Calculated properties

Zr2TaC2N [P3m1], (11-20) face, slab thickness = 6.5 Å | DFT-HSE06 | density of electronic states g(E) within roughly 0.2 eV on either side of the Fermi level: 0.330 states/eV per atom
Fe8Co2Si [C2/m], (100) face, slab thickness = 13.7 Å | r²SCAN+rVV10 | density of electronic states g(E) within roughly 0.2 eV on either side of the Fermi level: 0.546 states/eV per atom | spin polarization P close to the Fermi level: -47.45 % | maximum local spin moment: 3.056 μB
ZrAu3 [Pmmn], (100) face, slab thickness = 9.6 Å | mBEEF | density of electronic states g(E) within roughly 0.2 eV on either side of the Fermi level: 0.628 states/eV per atom
Sc3Zn2Ga [P-3m1], (11-20) face, slab thickness = 7.0 Å | HSE12s | density of electronic states g(E) within roughly 0.2 eV on either side of the Fermi level: 0.652 states/eV per atom
Pt4AgCu5 [P4/mmm], (101) surface, 5.4 Å film | HISS | density of electronic states g(E) within roughly 0.2 eV on either side of the Fermi level: 0.382 states/eV per atom
Hf2Nb2Zn [I4/mmm], (110) face, slab thickness = 7.0 Å | optPBE-vdW | density of electronic states g(E) within roughly 0.2 eV on either side of the Fermi level: 1.152 states/eV per atom
Hf6SnC [R-3], (11-20) face, slab thickness = 12.7 Å | DFT-PBEsol | density of electronic states g(E) within roughly 0.2 eV on either side of the Fermi level: 0.907 states/eV per atom
NbSnS2Se2 [C2/m], sheet, 2 layers | SCAN+rVV10 | density of electronic states g(E) within roughly 0.2 eV on either side of the Fermi level: 0.430 states/eV per atom
Mg4La2AuAg [Amm2], (110) face, slab thickness = 9.9 Å | WC | density of electronic states g(E) within roughly 0.2 eV on either side of the Fermi level: 0.793 states/eV per atom
LaMoO4 [C2/c], (010) face, slab thickness = 11.4 Å | DFT-PBEsol | density of electronic states g(E) within roughly 0.2 eV on either side of the Fermi level: 0.305 states/eV per atom | spin polarization P close to the Fermi level: 80.41 % | maximum local spin moment: 0.838 μB
Sc2ZrO [P63/mmc], (10-10) face, slab thickness = 13.6 Å | vdW-DF3-opt1 | density of electronic states g(E) within roughly 0.2 eV on either side of the Fermi level: 0.988 states/eV per atom
MoRh [P4/mmm], (110) face, slab thickness = 11.5 Å | DFT-PBEsol | density of electronic states g(E) within roughly 0.2 eV on either side of the Fermi level: 0.874 states/eV per atom
TiCo [Pnma], (010) face, slab thickness = 12.2 Å | DFT-r2SCAN | density of electronic states g(E) within roughly 0.2 eV on either side of the Fermi level: 0.745 states/eV per atom
HfTi3Si4 [Pmc21], (010) face, slab thickness = 10.1 Å | r²SCAN+rVV10 | density of electronic states g(E) within roughly 0.2 eV on either side of the Fermi level: 0.682 states/eV per atom
KAgF5, (100)-oriented film, ~13 Å thick, indexed on the ordered crystal's axes, outermost F replaced by Cl | DFT (LDA) | density of electronic states g(E) within roughly 0.2 eV on either side of the Fermi level: 0.371 states/eV per atom
CrFe2Rh [I4/mmm] | r²SCAN-L (remark: doubtful) | density of electronic states g(E) within roughly 0.2 eV on either side of the Fermi level: 0.977 states/eV per atom | avg. Fermi velocity vF: 3.106 10⁵ m/s | spin polarization P close to the Fermi level: -34.54 % | maximum local spin moment: 2.471 μB
SrHfIr2Al [I-4m2], (100) face, slab thickness = 17.0 Å | DFT-PBEsol (remark: doubtful) | density of electronic states g(E) within roughly 0.2 eV on either side of the Fermi level: 0.503 states/eV per atom
MoIrAl [Imma] | r²SCAN+SOC | density of electronic states g(E) within roughly 0.2 eV on either side of the Fermi level: 0.674 states/eV per atom
VSn2Se6 [R-3], freestanding sheet, 1 monolayer | optB88-vdW (remark: doubtful: the cells may differ in a second way, such as a distortion that only some of them made, so their differences needn't come from the stated change) | density of electronic states g(E) within roughly 0.2 eV on either side of the Fermi level: 0.463 states/eV per atom
Ca3Ni2Sn4 [C2/m], (010) face, slab thickness = 4.6 Å | BEEF-vdW | density of electronic states g(E) within roughly 0.2 eV on either side of the Fermi level: 0.717 states/eV per atom
Hf4ZrRh [P4/mmm], (110) surface, 9.1 Å film | DFT-PBEsol | density of electronic states g(E) within roughly 0.2 eV on either side of the Fermi level: 1.146 states/eV per atom
Au4In2SnSb [I4/mmm], (100) face, slab thickness = 5.6 Å | HISS (remark: doubtful) | density of electronic states g(E) within roughly 0.2 eV on either side of the Fermi level: 0.298 states/eV per atom
ScTiCo2, (110)-oriented film, roughly 8 Å in thickness, outermost Sc sites occupied by Mg | DFT-PBEsol | density of electronic states g(E) within roughly 0.2 eV on either side of the Fermi level: 0.918 states/eV per atom
MnSeTe [P3m1] | SCAN+rVV10 | density of electronic states g(E) within roughly 0.2 eV on either side of the Fermi level: 0.371 states/eV per atom | avg. Fermi velocity vF: 5.178 10⁵ m/s | spin polarization P close to the Fermi level: 70.48 % | maximum local spin moment: 3.679 μB
V2MoB4 [Immm], (100) face, slab thickness = 7.5 Å | DFT-r2SCAN | density of electronic states g(E) within roughly 0.2 eV on either side of the Fermi level: 0.462 states/eV per atom
SrCa8Pd6 [R-3], (0001) surface, 12.0 Å film | DFT-HSE06 | density of electronic states g(E) within roughly 0.2 eV on either side of the Fermi level: 0.415 states/eV per atom
CrAl4, (101)-oriented film, t_film ≈ 12 Å, surface ∥ parent {215}_tet, Au replacing the outermost Al | vdW-DF | density of electronic states g(E) within roughly 0.2 eV on either side of the Fermi level: 0.562 states/eV per atom | spin polarization P close to the Fermi level: -10.59 % | maximum local spin moment: 2.992 μB
HfPd2Au [P4/mmm] | HSE12s | density of electronic states g(E) within roughly 0.2 eV on either side of the Fermi level: 0.256 states/eV per atom | avg. Fermi velocity vF: 8.186 10⁵ m/s
Nb2FeGa3 [P63/mmc], (10-10) face, slab thickness = 8.7 Å | HISS | density of electronic states g(E) within roughly 0.2 eV on either side of the Fermi level: 0.286 states/eV per atom | spin polarization P close to the Fermi level: -5.54 %
CsCl-type TiRu, (110) face, slab thickness = 10.8 Å | DFT (LDA) | density of electronic states g(E) within roughly 0.2 eV on either side of the Fermi level: 0.696 states/eV per atom
AuCu [Pm-3m] | r²SCAN+SOC | density of electronic states g(E) within roughly 0.2 eV on either side of the Fermi level: 0.296 states/eV per atom | avg. Fermi velocity vF: 10.94 10⁵ m/s
RhCo2 [P4/nmm] | optPBE-vdW | density of electronic states g(E) within roughly 0.2 eV on either side of the Fermi level: 1.331 states/eV per atom | spin polarization P close to the Fermi level: -27.49 % | maximum local spin moment: 1.629 μB